First-principles data

r²SCAN run on Bi₂(SeO₄)(TeO₃)₂ in No. 15 finished: bulk modulus K = 36 GPa
r²SCAN run on TiTaNi₆ in No. 187 finished: degree of elongation of the equilibrium particle shape = 1, flatness of the crystal's equilibrium form = 1.02, Wulff area fraction of the main facet family = 35 %, mean specific surface energy of the Wulff polyhedron = 2.55 J m⁻², E_form (5 nm NP) = -0.157 eV/atom, Wulff shape sphericity Ψ = 0.95
the study of a defect in DD-RSH-CAM (with r2SCAN's lattice and size correction) run on MgTa₂N₄ in No. 63, H in an interstitial position finished: formation energy of interstitial H⁺ with the Fermi level at the valence band maximum (DD-RSH-CAM, H₂ gas reference) = -0.68 eV
r2SCAN+rVV10 run on kesterite-type Ag₂ZnGeSe₄, neutral Se vacancy defect finished: net magnetic moment of the vacancy supercell relative to the pristine supercell = 0.00 Bohr magnetons
r2SCAN+rVV10 run on rhombohedral LaAlO3 in R-3c finished: net spin moment = 0.0 μB per atom
r²SCAN run on Mg8GaSb7F40 in P1, (210) surface finished: surface energy per unit area = 0.4 J m⁻²
RPBE against the same mixture relaxed again run on Zr₂Ti₂GaC₃ in No. 194, compare: mixture finished: energy above the competing-phase mixture (RPBE) = 34 meV per atom
r²SCAN run on Pd₅Te₇ in No. 12, (110) surface finished: surface energy per unit area = 0.3 J m⁻²
scattering in proportion to the density of states in r2SCAN with spin-orbit coupling run on Tl2CdSiTe4 in I-42m, temperature: 300, doping: 20 finished: Seebeck coefficient at 300 K and an electron concentration of 10²⁰ cm⁻³ with a scattering rate proportional to the density of states = -82 uV/K, thermopower at p = 10²⁰ cm⁻³ and T = 300 K with a scattering rate proportional to the density of states = 59 uV/K
r2SCAN+rVV10 run on Ba₂Ge₂Te₅ in No. 33, (011) surface finished: surface energy per unit area = 0.4 J m⁻²
r²SCAN run on CaAu₆Al₄ in No. 187, neutral Al vacancy defect finished: net magnetic moment of the vacancy supercell relative to the pristine supercell = 0.00 Bohr magnetons
r2SCAN+rVV10 run on Bi₂GeO₅ in No. 36, (310) surface finished: IP = 6.4 eV